Within r²SCAN, Mn3Al in P4/mmm is found to have a D(E) averaged from about 0.2 eV below to about 0.2 eV above E<sub>F</sub> of 0.936 states/eV per atom and a mean Fermi velocity ⟨v<sub>F</sub>⟩ of 2.191 10⁵ m/s.
Within GGA-PBEsol, PdCd in Pm-3m (in the PdIn lattice) is found to have a D(E) averaged from about 0.2 eV below to about 0.2 eV above E<sub>F</sub> of 0.409 states/eV per atom.
Within r²SCAN-L, BaCrSe<sub>3</sub> in Pm-3m (in the BaMoSe<sub>3</sub> lattice) is found to have a D(E) averaged from about 0.2 eV below to about 0.2 eV above E<sub>F</sub> of 0.788 states/eV per atom, a degree of spin polarisation around E<sub>F</sub> of 41.74 % and a maximum local spin moment of 2.885 μB.
Within vdW-DF2, monoclinic La4IrSeS2 in #10 (uniaxial strain ε = +2.4% along [001]) is found to have a D(E) averaged from about 0.2 eV below to about 0.2 eV above E<sub>F</sub> of 0.769 states/eV per atom.
Within SG4, Pd<sub>5</sub>CuIn<sub>4</sub> in P4/mmm is found to have a D(E) averaged from about 0.2 eV below to about 0.2 eV above E<sub>F</sub> of 0.381 states/eV per atom.
Within HSE, Hf<sub>2</sub>Si in I4/mcm (ε_[100] = +1.5%, uniaxial) is found to have a D(E) averaged from about 0.2 eV below to about 0.2 eV above E<sub>F</sub> of 0.245 states/eV per atom.
Within r²SCAN, MnMo<sub>7</sub> in P4/mmm (ε<sub>biax</sub> = -0.8% in the (100) plane) is found to have a D(E) averaged from about 0.2 eV below to about 0.2 eV above E<sub>F</sub> of 0.653 states/eV per atom, a degree of spin polarisation around E<sub>F</sub> of 23.13 % and a maximum local spin moment of 2.898 μB.
Within PBEsol+SOC, Ti<sub>5</sub>Ta in P-62m (+2.4% axial strain along [0001] at fixed cross-section) is found to have a D(E) averaged from about 0.2 eV below to about 0.2 eV above E<sub>F</sub> of 1.516 states/eV per atom, a total energy per atom referenced to zero strain of 6.269 meV per atom and a σ<sub>uniaxial</sub> (tensile > 0) of 4.867 GPa.
Within GGA-PBEsol, BaCuGa<sub>3</sub> in I4mm (under biaxial strain of +2.4% in the (001) plane, other dimensions fixed) is found to have a D(E) averaged from about 0.2 eV below to about 0.2 eV above E<sub>F</sub> of 0.438 states/eV per atom, a total energy per atom referenced to zero strain of 9.408 meV per atom and a mean in-plane normal stress in the tension-positive convention of 2.871 GPa.
Mg<sub>2</sub>Cd<sub>3</sub>AgCu<sub>2</sub> in C222 was studied in vdW-DF-C09, where its D(E) averaged from about 0.2 eV below to about 0.2 eV above E<sub>F</sub> equals 0.228 states/eV per atom.
Within HSE, Sn<sub>3</sub>SSe<sub>2</sub>Te<sub>3</sub> in P3m1 is found to have a D(E) averaged from about 0.2 eV below to about 0.2 eV above E<sub>F</sub> of 0.117 states/eV per atom.
Nb<sub>2</sub>NiBi in P2<sub>1</sub>/m was studied in GGA-PBEsol, where its D(E) averaged from about 0.2 eV below to about 0.2 eV above E<sub>F</sub> equals 0.839 states/eV per atom, its G<sub>H</sub> equals 33.57 GPa, its E<sub>VRH</sub> equals 93.59 GPa, its Poisson's ratio ν<sub>H</sub> in the Hill approximation equals 0.394, its isotropic aggregate V<sub>P</sub> equals 4.266 km/s and its polycrystalline shear wave velocity equals 1.784 km/s.
Within GGA-PBEsol, CrMn<sub>8</sub> in I4/mmm is found to have a D(E) averaged from about 0.2 eV below to about 0.2 eV above E<sub>F</sub> of 1.348 states/eV per atom.
TiMoCo<sub>6</sub> in P-6m2 was studied in LAK, where its D(E) averaged from about 0.2 eV below to about 0.2 eV above E<sub>F</sub> equals 0.724 states/eV per atom.
Within vdW-DF2, ZrNi<sub>2</sub>Cu<sub>3</sub> in P6/mmm (remark: doubtful: the average over energy may be far from the value at the Fermi level itself, and can even change the other way) is found to have a D(E) averaged from about 0.2 eV below to about 0.2 eV above E<sub>F</sub> of 0.647 states/eV per atom.
NbAl<sub>2</sub> in P6<sub>4</sub>22 was studied in r²SCAN+SOC, where its D(E) averaged from about 0.2 eV below to about 0.2 eV above E<sub>F</sub> equals 0.706 states/eV per atom.
Hf<sub>2</sub>Cu<sub>2</sub>SnSiAs<sub>2</sub> in P-4m2 was studied in mBEEF, where its D(E) averaged from about 0.2 eV below to about 0.2 eV above E<sub>F</sub> equals 0.142 states/eV per atom.
Within GGA-PBEsol, HfWMn<sub>4</sub> in F-43m (ε_[111] = +4.5%, uniaxial) (remark: doubtful: the average over energy may be far from the value at the Fermi level itself, and can even change the other way) is found to have a D(E) averaged from about 0.2 eV below to about 0.2 eV above E<sub>F</sub> of 1.619 states/eV per atom.
Within LDA, tetragonal TaMoRu3Co3 in #115 (under +2.25% shear between [100] and [001]) is found to have a D(E) averaged from about 0.2 eV below to about 0.2 eV above E<sub>F</sub> of 0.952 states/eV per atom, a total energy per atom referenced to zero strain of 4.202 meV per atom and a shearing stress of 4.622 GPa.
Within PBEsol+SOC, PdCo<sub>2</sub>PtSn<sub>2</sub> in P3m1 (in the PdCo<sub>2</sub>PtGe<sub>2</sub> lattice) is found to have a D(E) averaged from about 0.2 eV below to about 0.2 eV above E<sub>F</sub> of 0.653 states/eV per atom.
V<sub>2</sub>GaC MAX phase was studied in HSEsol, where its D(E) averaged from about 0.2 eV below to about 0.2 eV above E<sub>F</sub> equals 0.406 states/eV per atom.
Within HSE03, CrCo in P4/mmm is found to have a D(E) averaged from about 0.2 eV below to about 0.2 eV above E<sub>F</sub> of 0.447 states/eV per atom and a mean Fermi velocity ⟨v<sub>F</sub>⟩ of 6.844 10⁵ m/s.
Within GGA-PBEsol, FeMn<sub>5</sub> in P4/mmm (in the FeNi<sub>5</sub> lattice) (remark: doubtful) is found to have a D(E) averaged from about 0.2 eV below to about 0.2 eV above E<sub>F</sub> of 1.311 states/eV per atom, a degree of spin polarisation around E<sub>F</sub> of -10.34 % and a maximum local spin moment of 1.266 μB.
Within GGA-PBEsol, BaCu2P2 in P4/nmm (+1.5% biaxial strain in the (001) plane) is found to have a D(E) averaged from about 0.2 eV below to about 0.2 eV above E<sub>F</sub> of 0.392 states/eV per atom and a mean in-plane normal stress in the tension-positive convention of 2.141 GPa.
Within GGA-PBEsol, Dy<sub>2</sub>S<sub>2</sub>Te in I4/mmm (in the Ce<sub>2</sub>S<sub>2</sub>Te lattice) is found to have a D(E) averaged from about 0.2 eV below to about 0.2 eV above E<sub>F</sub> of 3.059 states/eV per atom, a degree of spin polarisation around E<sub>F</sub> of -90.69 % and a maximum local spin moment of 4.710 μB.
Within GGA-PBEsol, Nb<sub>5</sub>MoCu<sub>4</sub> in P4/mmm is found to have a D(E) averaged from about 0.2 eV below to about 0.2 eV above E<sub>F</sub> of 0.767 states/eV per atom.
Mg<sub>2</sub>Ni<sub>2</sub>Si<sub>3</sub> in C2/m (at 8 GPa) was studied in SCAN, where its D(E) averaged from about 0.2 eV below to about 0.2 eV above E<sub>F</sub> equals 0.268 states/eV per atom.
Within GGA-PBEsol, PtZn2Ge in P63/mmc (-3% biaxial strain in the (0001) plane) is found to have a D(E) averaged from about 0.2 eV below to about 0.2 eV above E<sub>F</sub> of 0.212 states/eV per atom, a total energy per atom referenced to zero strain of 32.70 meV per atom and a mean in-plane normal stress in the tension-positive convention of -11.65 GPa.
Ni<sub>2</sub>Se in Cmcm was studied in r²SCAN, where its D(E) averaged from about 0.2 eV below to about 0.2 eV above E<sub>F</sub> equals 1.045 states/eV per atom.
Within HSE, WTi<sub>2</sub>Al<sub>3</sub> in Amm2 is found to have a D(E) averaged from about 0.2 eV below to about 0.2 eV above E<sub>F</sub> of 0.429 states/eV per atom.
Within GGA-PBEsol, Hf<sub>3</sub>Ga<sub>2</sub> in P4/mbm (in the Hf<sub>3</sub>Si<sub>2</sub> lattice) is found to have a D(E) averaged from about 0.2 eV below to about 0.2 eV above E<sub>F</sub> of 0.988 states/eV per atom, a G<sub>H</sub> of 93.84 GPa, an E<sub>VRH</sub> of 237.2 GPa, an elastic stiffness constant C<sub>11</sub> of 296.4 GPa, an elastic stiffness constant C<sub>12</sub> of 100.3 GPa and an elastic stiffness constant C<sub>13</sub> of 126.5 GPa.
Within LDA, Cu<sub>2</sub>Ag in I4/mmm (in the Pd<sub>2</sub>Ag lattice) is found to have a D(E) averaged from about 0.2 eV below to about 0.2 eV above E<sub>F</sub> of 0.335 states/eV per atom and a mean Fermi velocity ⟨v<sub>F</sub>⟩ of 9.525 10⁵ m/s.